Calculated properties

Compound & Symmetry & System & Theory & Remark & Result \\
\hline
InAs & - & - & WC & - & theoretical electronic gap between occupied and empty levels 0.000 eV \\
Ga6N2P3As & P3m1 & - & vdW-DF3-opt2 & - & theoretical electronic gap between occupied and empty levels 0.000 eV \\
Ga$_{2}$In$_{2}$S$_{3}$Te & P3m1, #156 & substitutional Br impurity at the S site (Br$_{\mathrm{S}}$) (site 1 of 3), 1-in-12 replacement & HSE06+D3(BJ) & - & theoretical electronic gap between occupied and empty levels 0.000 eV \\
AlCoMn$_{2}$ & F$\bar{4}$3m, #216 & substitutional Zn impurity at the Al site (Zn$_{\mathrm{Al}}$), 12.5% Zn doping & HSE06 hybrid DFT & doubtful: the moment doesn't fit the electron count, so bands are partly filled on this k-mesh & theoretical electronic gap between occupied and empty levels 0.000 eV; net spin magnetization integrated over the cell 63.75 Bohr magnetons; largest atomic spin magnetic moment 3.739 Bohr magnetons \\
ZrSi$_{3}$O$_{8}$ & Cmmm, #65 & neutral O vacancy defect (Vac$_{\mathrm{O}}$) (next to 3 Si), simulation box of 24 atoms & HSE06 hybrid DFT & - & theoretical electronic gap between occupied and empty levels 2.247 eV \\
WSSe & P$\bar{6}$m2, #187 & substitutional Fe impurity at the W site (Fe$_{\mathrm{W}}$) (next to 6 S), 1-in-8 replacement & DFT-LDA & - & theoretical electronic gap between occupied and empty levels 0.000 eV \\
AlGa$_{5}$N$_{4}$As$_{2}$ & Cm, #8 & - & HSE06 hybrid DFT & - & theoretical electronic gap between occupied and empty levels 0.000 eV \\
CdSiP2 & I-42d & Te substituting for Si, 1 in 10 & BLYP & - & theoretical electronic gap between occupied and empty levels 0.660 eV \\